Calculated properties

TPSS gives LaScGa2 (Fm-3m) a density of states N(E) averaged over approximately EF ± 0.2 eV of 0.523 states/eV per atom and an average Fermi velocity of 4.411 10⁵ m/s. LAK predicts that SnSi3 (Cmcm) (-3% biaxial strain in the (001) plane, other dimensions held) has a density of states N(E) averaged over approximately EF ± 0.2 eV of 0.071 states/eV per atom. HSE06 gives Nb5Ir (Cmmm) (on the lattice of V5Ir) a density of states N(E) averaged over approximately EF ± 0.2 eV of 0.513 states/eV per atom. HSE06 gives TiCuZnAl (F-43m) (keeping the TiPdZnAl lattice) a density of states N(E) averaged over approximately EF ± 0.2 eV of 0.372 states/eV per atom and an average Fermi velocity of 4.628 10⁵ m/s. PBEsol gives RuPd5 (P-62m) (remark: doubtful: two programs disagree under PBEsol) a density of states N(E) averaged over approximately EF ± 0.2 eV of 1.870 states/eV per atom. r²SCAN gives ZrGe (P6_3/mmc) a density of states N(E) averaged over approximately EF ± 0.2 eV of 0.328 states/eV per atom, an average Fermi velocity of 4.908 10⁵ m/s, a ħω_p (directional average) of 3.218 eV, an unscreened plasma energy in the basal plane of 3.081 eV, an ωp ∥ c of 3.476 eV and an orientation-averaged ρλ product of 26.80 10⁻¹⁶ Ω m². vdW-DF gives Sn3STe5 (P3m1) a density of states N(E) averaged over approximately EF ± 0.2 eV of 0.696 states/eV per atom. PBEsol+SOC predicts that Ti3ZrC2As2 (P3m1) has a density of states N(E) averaged over approximately EF ± 0.2 eV of 0.668 states/eV per atom. PBEsol gives SnPbSi (P-3m1) (on the lattice of SnGeSi) a density of states N(E) averaged over approximately EF ± 0.2 eV of 0.403 states/eV per atom. SCAN gives CoPtAl5 (Cm) a density of states N(E) averaged over approximately EF ± 0.2 eV of 0.343 states/eV per atom. HSE06 predicts that MnAlTe (F-43m) (on the lattice of MnRhTe) has a density of states N(E) averaged over approximately EF ± 0.2 eV of 0.514 states/eV per atom, a spin polarization near the Fermi level of -47.57 % and a highest spin moment of any atom of 4.166 μB. SCAN predicts that Ni3ZnC (Pm-3m) (+0.8% biaxial strain in the (001) plane) has a density of states N(E) averaged over approximately EF ± 0.2 eV of 0.916 states/eV per atom. LDA predicts that HfSTe (C2/m) has a density of states N(E) averaged over approximately EF ± 0.2 eV of 0.168 states/eV per atom. r2SCAN+SOC predicts that AlZn (Cm) (keeping the AlCu lattice) has a density of states N(E) averaged over approximately EF ± 0.2 eV of 0.316 states/eV per atom. r²SCAN predicts that Ti4C2GeCd (P-6m2) has a density of states N(E) averaged over approximately EF ± 0.2 eV of 0.392 states/eV per atom. HISS predicts that Sc5Co4Ni (P4/mmm) has a density of states N(E) averaged over approximately EF ± 0.2 eV of 0.311 states/eV per atom, a spin polarization near the Fermi level of 19.20 % and a highest spin moment of any atom of 1.570 μB. WC+SOC gives L10 VRh a density of states N(E) averaged over approximately EF ± 0.2 eV of 1.094 states/eV per atom and an average Fermi velocity of 4.346 10⁵ m/s. HSE06 predicts that MoS3 (Imma) ((001) biaxial strain, ε = +2%) has a density of states N(E) averaged over approximately EF ± 0.2 eV of 0.494 states/eV per atom, an E_strain of 9.197 meV/atom and a mean in-plane normal stress in the tension-positive convention of 4.050 GPa. r2SCAN+SOC gives ordered Ta0.25Nb0.75C (Pm-3m) a density of states N(E) averaged over approximately EF ± 0.2 eV of 0.347 states/eV per atom. r²SCAN gives LuY4 (I4/m) (keeping the LaY4 lattice) a density of states N(E) averaged over approximately EF ± 0.2 eV of 1.819 states/eV per atom, a ħω_p (directional average) of 3.545 eV, an unscreened plasma energy in the basal plane of 3.445 eV, an ωp ∥ c of 3.737 eV, an orientation-averaged ρλ product of 12.25 10⁻¹⁶ Ω m² and a basal-plane ρλ of 13.02 10⁻¹⁶ Ω m². HSE06 predicts that Zr4TiAg (P4/mmm) has a density of states N(E) averaged over approximately EF ± 0.2 eV of 0.878 states/eV per atom. LDA gives CaIrB (P-6m2) a density of states N(E) averaged over approximately EF ± 0.2 eV of 0.331 states/eV per atom and an average Fermi velocity of 5.426 10⁵ m/s. optB86b-vdW gives FeNi2S4 (C2/m) a density of states N(E) averaged over approximately EF ± 0.2 eV of 0.722 states/eV per atom, a spin polarization near the Fermi level of -19.45 % and a highest spin moment of any atom of 2.365 μB. PBEsol gives HfNb2N (P4/nmm) a density of states N(E) averaged over approximately EF ± 0.2 eV of 0.773 states/eV per atom.